Simulation summary

According to DD-PBE0 on HSE06 geometries, the Ag_Si defect in diamond cubic elemental silicon (space group Fd-3m) (charge 0, spin 1/2, about Cs symmetry, nucleus: Si with 4 Si at 2.35 to 2.37 Å, 2.35 Å from the atom with the most spin, mean of 2 alike) (remark: not the lowest state that a search found; not HSE06's ground state; may be spin-contaminated; sensitive to the k-mesh) has a spin density integrated over the atom's Voronoi cell of -0.013 electrons.